Calculated properties

| formula | space group | method | remark | formation energy from the elements [eV atom⁻¹] |
|---|---|---|---|---|
| orthorhombic Cu2GeSeTe2 | No. 44 | vdW-DF-C09 | doubtful: it includes the strain energy of another functional's geometry | 0.02 |